Simulation summary

At the r2SCAN+rVV10 level, the band of the O-H stretch of hydrogen-bonded OH bonded to Si (5 modes per cell) on α-quartz SiO2(10-10) with 7.6 vicinal silanols per nm² (1.3 nm² surface cell) (remark: not checked against measurements) shows an IR intensity per cell with the field normal to the surface of 3.1 km/mol.
At the DFT-PBEsol level, the band of the symmetric Ge-B stretch of BH2 bonded to two Ge (one mode per cell) at the reacting site after the step B2H6(g) → BH3* + BH3(g) (at the two atoms of one dimer (bare Ge and bare Ge)) on otherwise H-covered Si(001)-2×1, with its top layer of Ge (2.4 nm² surface cell) (remark: not checked against measurements; the product may have lower forms; rough, from few k-points) shows an IR intensity per cell summed over both in-plane directions of 0.5 km/mol.